Task: estimate the r²SCAN result for an Al substitutional on Si (site 1 of 4) in SnSi4C5 (Cm, No. 8) (1/12 substitution).
Answer: substitution energy 1.26 eV

Q: What does r²SCAN give for Tl2Pb2Se3 (C2/m, No. 12)?
A: The hole mass (harmonic mean over directions) is 0.210 m_e.

Q: What does r2SCAN+D3(BJ)-ATM give for a Sn substitutional on As in AgAl3As2Se2 (P-4m2, No. 115) (1/8 substitution) (remark: doubtful)?
A: The net spin moment of the cell is 0.333 μB and the largest spin moment on one atom is 0.069 μB.

Task: estimate the r²SCAN result for a neutral Si vacancy in MgLaNi2Si2 (P-3m1) (24-atom cell, from the pure elements).
Answer: formation energy 2.10 eV

Q: What does HISS give for the (010) surface of ScZr2Au6 (C2/m) (15.3 Å film)?
A: The work function is 4.61 eV.

Task: estimate the LDA result for a sheet of InAlSe3 (remark: doubtful).
Answer: electron affinity 5.45 eV

Q: What does r2SCAN+SOC give for a neutral Si vacancy in Hf2AlSi2 (Immm) (30-atom cell, from the pure elements) (remark: doubtful: it includes the strain energy of another functional's geometry)?
A: The formation energy is 1.38 eV.

Q: What does GGA-PBEsol give for the neutral Ir vacancy in IrCuIn4 (P4/mmm, No. 123) (supercell of 24 atoms)?
A: The density of states within about 0.4 eV of the Fermi level is 0.441 states/eV per atom.

Q: What does GGA-PBEsol give for the (110) FeCo4Pt5 surface (Pmmm, No. 47) (thickness t = 4.3 Å)?
A: The computed band gap is 0.00 eV.

Q: What does GGA-PBEsol give for RuNi4Pd (P4/mmm)?
A: The computed band gap is 0.00 eV.

Q: What does HSE give for neutral Cd on the Zn site in CdZn3Sn2O8 (R-3m, No. 166) (supercell of 28 atoms)?
A: The computed widest gap near the Fermi level is 2.027 eV and the computed gap between filled and empty levels is 2.027 eV.

Q: What does r²SCAN give for the (110) surface of NbMo3 (Fm-3m) (11.2 Å film)?
A: The computed band gap is 0.00 eV.

Q: What does HSE give for a neutral Pd vacancy (next to 4 Au and 8 Pd) in PtPd6Au (P4/mmm) (32-atom cell)?
A: The density of states within about 0.4 eV of the Fermi level is 1.030 states/eV per atom.

Q: What does BEEF-vdW give for the (10-10) V2ZnN surface (P6_3/mmc, No. 194) (thickness t = 9.9 Å)?
A: The work function is 4.28 eV.

Q: What does r²SCAN give for the (110) surface of Hf2CN (P4/nmm) (4.6 Å film) (remark: doubtful)?
A: The density of states within about 0.2 eV of the Fermi level is 0.334 states/eV per atom.

Task: estimate the r2SCAN+rVV10 result for W substituting for Ti in ZrTiSe4 (P2/m) (1 in 4).
Answer: substitution energy 3.53 eV

Q: What does MACE-MPA-0 (machine-learned potential) give for Sc5PtNi4 (P4/mmm, No. 123)?
A: The shear modulus (Hill average) is 44.54 GPa, the Young's modulus (Hill average) is 118.1 GPa, the elastic constant C11 is 174.3 GPa, the elastic constant C12 is 78.89 GPa, the elastic constant C13 is 82.21 GPa and the elastic constant C33 is 179.2 GPa.

Task: estimate the GGA-PBEsol result for a Rh substitutional on In in inverse perovskite Ti3InN (1/8 substitution) (remark: doubtful: the moment doesn't fit the electron count, so bands are partly filled on this k-mesh).
Answer: net spin moment of the cell 1.746 μB and largest spin moment on one atom 0.066 μB

Task: estimate the BEEF-vdW result for a Cu substitutional on Zn (site 1 of 4) in Ta3MoZn8 (P3m1, No. 156) (1/24 substitution).
Answer: density of states within about 0.4 eV of the Fermi level 0.432 states/eV per atom

Task: estimate the HSE result for ThCo9Si2 (I4_1/amd, No. 141) (remark: doubtful: it relaxed to a cell whose proportions differ from the given one's by over 8%).
Answer: density of states within about 0.4 eV of the Fermi level 0.345 states/eV per atom, spin polarisation near the Fermi level 0.60 % and largest spin moment on one atom 1.950 μB

Task: estimate the r2SCAN+SOC result for ZrAuInSn (Pmmm).
Answer: density of states within about 0.4 eV of the Fermi level 0.394 states/eV per atom

Task: estimate the MACE-MPA-0 (machine-learned potential) result for the neutral In vacancy (10-fold site) in SrIr2In9 (P6/mmm, No. 191) (36-atom cell, μ_i = μ_i(pure element)).
Answer: formation energy 0.78 eV

Task: estimate the PBEsol+DMFT result for Ni3AgSn2Sb (Cm, No. 8).
Answer: largest lasting moment of a d shell in the paramagnet 0.055 μB, largest instantaneous moment of a d shell 0.954 μB and mass enhancement of the quasiparticles 1.212

Q: What does HSE give for the (110) La2AuP2O surface (C2/m, No. 12) (thickness t = 8.0 Å)?
A: The electron affinity is 2.37 eV.